TiNbRu2 in Fm-3m, (110) surface, 6.6 Å film by DFT (PBEsol) -> mean distance to the nearest neighbour 2.617 Å, distance between the film's outermost nuclei 4.487 Å, shortest distance between two atoms 2.548 Å
ScInO3(0001) surface in R-3, no. 148, t_film = 19.1 Å by DFT (r2SCAN) -> mean distance to the nearest neighbour 2.073 Å, distance between the film's outermost nuclei 17.14 Å, shortest distance between two atoms 1.987 Å